Calculated properties

Formula	Space group	Case	Theory	Remark	Result
GeSi3O8	P2/m, #10	uniaxially strained by -3.6% along [100], zero transverse strain	rev-vdW-DF2	-	strain energy 14.17 meV per atom; applied uniaxial stress (σ > 0 for tension) -14.86 GPa
NaMnO2	P-1, #2	under uniaxial strain of +1% in the [001] direction	HSE03	doubtful: it includes the strain energy of another functional's geometry	strain energy 1.350 meV per atom
BiTeI	-	sheet, +0.75% biaxial strain in its plane	DFT-PBE	-	strain energy 0.643 meV per atom; mean in-plane 2D stress (positive = tensile) 0.246 N/m
Ge7Si9	Pm, #6	under biaxial strain of +1.2% in the (010) plane	PET-OMat-S (machine-learned potential)	-	strain energy 3.300 meV per atom; mean biaxial stress (tension positive) 1.993 GPa
TiO2-II	Pbcn, #60	uniaxially strained by +1% along [001], zero transverse strain	Buckingham (force field)	-	strain energy 1.186 meV per atom; applied uniaxial stress (σ > 0 for tension) 3.752 GPa
Mo5RuAl2	P-4m2	-0.8% biaxial strain in the (110) plane	DFT-PBEsol	-	strain energy 2.671 meV per atom; mean biaxial stress (tension positive) -3.595 GPa
CaF2-type NiSi2	-	under uniaxial strain of -3% in the [001] direction	GFN1-xTB (tight binding)	-	strain energy 1.058 meV per atom; applied uniaxial stress (σ > 0 for tension) -0.394 GPa
Cd6ZnS7	I-4m2, #119	-3% (110) biaxial strain, out-of-plane dimension fixed	Stillinger-Weber (force field)	-	strain energy 21.85 meV per atom; mean biaxial stress (tension positive) -5.199 GPa